Calculated properties

With MACE-MPA-0 (machine-learned potential), we obtain for tetragonal Sr2InPO6 in P4/mmm, #123 an elastic stiffness constant C44 of 62.88 GPa, a Poisson's ratio (Voigt–Reuss–Hill average) of 0.238, a speed of sound (longitudinal, polycrystalline) of 6.368 km s⁻¹, an isotropic aggregate V_S of 3.734 km s⁻¹ and a Debye temperature from elastic constants of 529.0 K.
Calculations on trigonal CdBe3S2Se2 in P3m1, #156 with PET-OMAD-S (machine-learned potential) yield an elastic stiffness constant C44 of 31.61 GPa.